Simulation summary

Q: What does r2SCAN+U give for SrNi2(PO4)2·2H2O in C2/m, monoclinic?
A: The electron DOS mass mde is 18 m0, the effective conduction band density of states (300 K) is 2e+21 cm⁻³, the energy difference from the first conduction band to the next with the same spin is 0.00 eV, the hole effective mass mh* is 4.5 m0, the density of states effective mass of holes is 4.0 m0 and the effective DOS Nv (T = 300 K) is 2e+20 cm⁻³.

Task: estimate the r2SCAN+rVV10 result for C11H16N2O5S in P-1, triclinic.
Answer: electron DOS mass mde 8.6 m0, effective conduction band density of states (300 K) 6.3e+20 cm⁻³, energy separation to the next conduction band 0.05 eV, hole effective mass mh* 19 m0, density of states effective mass of holes 12 m0 and effective DOS Nv (T = 300 K) 1e+21 cm⁻³

Q: What does r2SCAN+rVV10 give for CdIn6Cl8 in R-3?
A: The electron DOS mass mde is 5.2 m0, the effective conduction band density of states (300 K) is 2.9e+20 cm⁻³, the energy separation to the next conduction band is 0.10 eV, the hole effective mass mh* is 1.8 m0, the density of states effective mass of holes is 6.1 m0 and the effective DOS Nv (T = 300 K) is 3.7e+20 cm⁻³.

Task: estimate the r2SCAN+rVV10 result for NdSBr in P2_1/c, monoclinic.
Answer: electron DOS mass mde 1.3 m0, effective conduction band density of states (300 K) 3.7e+19 cm⁻³, energy separation to the next conduction band 0.03 eV, hole effective mass mh* 1.1 m0, density of states effective mass of holes 6.1 m0 and effective DOS Nv (T = 300 K) 3.7e+20 cm⁻³